First-principles data

formula & symmetry & system & theory & total magnetic moment change ΔM upon vacancy formation [Bohr magnetons] \\
\hline
Ra2NiScPO3 & P4/nmm & neutral O vacancy & DFT (r2SCAN) & 0.91 \\